Computed values

CuAl4Sb3Te2 in I-4m2, temperature: 300 by DFT-r2SCAN -> phonon thermal conductivity κph in the direction where it is highest, from the Boltzmann equation with r2SCAN at 300 K 17.88 W/(m·K), smallest principal value of the lattice thermal conductivity tensor at 300 K from the Boltzmann transport equation with r²SCAN 9.62 W/(m·K), lattice thermal conductivity anisotropy ratio κ_max/κ_min at 300 K (BTE, r2SCAN) 1.86, average lattice thermal conductivity κL at 300 K without isotope scattering (Boltzmann transport equation, r2SCAN) 15.55 W/(m·K), average relative linewidth ⟨Γ/ω⟩ at 300 K from the r2SCAN phonon Boltzmann equation 0.7 %, κ-weighted median phonon MFP (r2SCAN, BTE, 300 K) 112.1 nm
Mg2Ir5ZnB2 in P4/mbm by a learned potential, at 300 K with vibrations, on a structure that the potential relaxed and DFT didn't -> finite-temperature volume V at 300 K (MLIP, vibrations included) 12.87 Å³ per atom